DFT results

When MoSi<sub>2</sub> [I4/mmm] (C11b-type structure, fully relaxed shear deformation in the (110)[1-11] system) is calculated with RPBE (remark: the same calculation in r2SCAN missed its lab check), the ideal shear strength (first maximum of the true stress) is 27.3 GPa.

We ran GGA-PBEsol on W [Im-3m] (under (110)[1-10] shear, all other stress components relaxed) (remark: the same calculation in r2SCAN missed its lab check) and found that its ideal shear strength (first maximum of the true stress) is 19.6 GPa.

When ordered B-for-Ga substitution (1 per 8 Ga sites) in GaAs [F-43m] (electrically neutral F-43m cell of Ga<sub>7</sub>BAs<sub>8</sub>, shear loading along [11-2] on (111), fully relaxed apart from the imposed shear) is calculated with GGA-PBEsol (remark: not checked against measurements; earlier instabilities weren't tested), the ideal shear strength (first maximum of the true stress) is 5.10 GPa, the γ<sub>eng</sub> at τ<sub>peak</sub> is 24.5 % and the change in ideal shear strength relative to the pure host is 1.1 %.

We ran RPBE on ordered C-for-Al substitution (1 per 8 Al sites) in AlN [P6<sub>3</sub>mc] (hexagonal wurtzite, P3m1-symmetric Al<sub>7</sub>CN<sub>8</sub> cell with no net charge, shear deformation in the (10-10)[-12-10] system, otherwise stress-free) (remark: not checked against measurements; earlier instabilities weren't tested) and found that its ideal shear strength (first maximum of the true stress) is 16.5 GPa, its γ<sub>eng</sub> at τ<sub>peak</sub> is 21 % and its change in ideal shear strength relative to the pure host is -8.4 %.

We ran RPBE on NbN [Fm-3m] (under (110)[1-10] shear, all other stress components relaxed) (remark: the same calculation in r2SCAN missed its lab check; in r2SCAN the structure is unstable, or nearly so, even before it's strained; earlier instabilities weren't tested) and found that its ideal shear strength (first maximum of the true stress) is 21.8 GPa.

We ran RPBE on Ag [Fm-3m] (in shear on (001) along [100], other stresses relaxed) (remark: the same calculation in r2SCAN missed its lab check) and found that its ideal shear strength (first maximum of the true stress) is 2.47 GPa.

When ordered Sb-for-Si substitution (1 per 16 Si sites) in Si [Fd-3m] (electrically neutral F-43m cell of Si<sub>15</sub>Sb, shear loading along [11-2] on (111), fully relaxed apart from the imposed shear) is calculated with GGA-PBEsol (remark: not checked against measurements; another distortion may set in much earlier; earlier instabilities weren't tested), the ideal shear strength (first maximum of the true stress) is 5.57 GPa, the γ<sub>eng</sub> at τ<sub>peak</sub> is 31.5 % and the change in ideal shear strength relative to the pure host is -16.8 %.

We ran GGA-PBEsol on Si<sub>3</sub>N<sub>4</sub> [P6<sub>3</sub>/m] (β-Si<sub>3</sub>N<sub>4</sub> structure, (11-20)[0001] shear, other stress components relaxed) (remark: the same calculation in r2SCAN missed its lab check) and found that its ideal shear strength (first maximum of the true stress) is 19.5 GPa.